Simulation summary

PdTe2 (P-3m1) was studied in r2SCAN, where its occupied Pd d-band center equals -3.82 eV.